Simulation summary

Mg2ZnCd3O6 [P1]
functional: DFT (PBEsol)
atomic volume: 14 A^3/atom

LaPdP [I41md]
functional: BEEF-vdW
ΔE_f: -1.3 eV/atom